Calculated properties

According to r²SCAN+U, Pb$_{2}$FeReO$_{6}$ (lead iron rhenium oxide) in Imma, no. 74 has a magnetic moment per atom of 0.00 μ_B/atom.

According to PBE, Cs$_{2}$PtI$_{2}$Cl$_{4}$ in I4/mmm, no. 139 has a magnetic moment per atom of 0.00 μ_B/atom.

At the HSEsol level, CsYHgTe$_{3}$ (cesium yttrium mercury telluride) in Cmcm, no. 63 shows a magnetic moment per atom of 0.00 μ_B/atom.

At the r²SCAN+rVV10 level, intermetallic Ba$_{2}$Pd$_{4}$GaSn in Pnnm, no. 58 shows a magnetic moment per atom of 0.00 μ_B/atom.

At the r²SCAN+U level, β-VO(SO$_{4}$) shows a magnetic moment per atom of 0.00 μ_B/atom.

According to r²SCAN+rVV10, Sn2BrF3 in Cmcm has a magnetic moment per atom of 0.00 μ_B/atom.

At the r²SCAN+D4 level, ZrNb$_{2}$Te$_{6}$ (zirconium niobium telluride) in P-31m, no. 162 (remark: the magnetic order is undecided) shows a magnetic moment per atom of 0.00 μ_B/atom.

At the r2SCAN level, Pb3Bi in Pm-3m shows a magnetic moment per atom of 0.00 μ_B/atom.

At the r2SCAN level, Cs2LiAsO4 in I-4 shows a magnetic moment per atom of 0.00 μ_B/atom.

According to r2SCAN, Na4Si2As2O3 in R32 has a magnetic moment per atom of 0.00 μ_B/atom.

According to r²SCAN+D4, C2N2Se3 in Pnma has a magnetic moment per atom of 0.00 μ_B/atom.

According to r2SCAN, intermetallic MnCo$_{4}$Ni in P-6, no. 174 has a magnetic moment per atom of 1.86 μ_B/atom.